First-principles data

Q: What does PET-OMat-S (machine-learned potential) give for MgTiCuIn intermetallic in #99?
A: The lowest Γ-point phonon frequency excluding acoustic modes (imaginary reported as negative) is 88.25 cm-1.